{"formula": "SiTe (silicon monotelluride)", "sg": "Cmc2₁", "case": "-2% biaxial strain in the (010) plane", "xc": "r2SCAN+D3(BJ)", "a [Å]": 3.755, "lattice constant b [Å]": 14.99, "c lattice constant [Å]": 3.977, "ρ [g/cm^3]": 4.619, "average nearest-neighbor distance [Å]": 2.432, "minimum first-shell distance around Si [Å]": 2.346}
{"formula": "MgCdHgS3", "sg": "P-4m2", "xc": "r²SCAN", "lowest q = 0 optical phonon frequency ν_opt (minus sign if imaginary) [cm-1]": 22.62, "lattice thermal conductivity at 300 K, averaged over x, y and z [W/m-K]": 2.149, "phonon thermal conductivity perpendicular to the c-axis at 300 K [W/m-K]": 2.855, "c-axis κ_lat at 300 K [W/m-K]": 0.737, "average lattice thermal conductivity of the isotopically pure crystal at 300 K [W/m-K]": 2.195}
{"formula": "CdBe₃Se₂Te₂", "sg": "Fmm2", "xc": "PBEsol+D3(BJ)", "remark": "doubtful: it includes the strain energy of another functional's geometry", "heat of formation [eV/atom]": -0.41}
{"formula": "NdCd₂Mg", "sg": "Fm-3m", "xc": "MACE-MPA-0 (machine-learned potential)", "heat of formation [eV/atom]": -0.34}